Computed values

## LaPO$_{3}$ [R3m, No. 160], with the lattice vectors of LaAsO$_{3}$
r2SCANh results
theoretical smallest direct gap: 4.402 eV

## Sc$_{3}$SbGa$_{4}$O$_{12}$ [P2, No. 3]
HSE06 hybrid DFT results
volume: 12 Å³/atom

## MoHfSi$_{2}$C$_{4}$ [P3m1, No. 156], +2% equibiaxial strain in (0001)
HSE03 results
volume: 13 Å³/atom

## SnZrO$_{4}$ [I$\bar{4}$m2, No. 119]
r2SCAN meta-GGA results
volume: 14 Å³/atom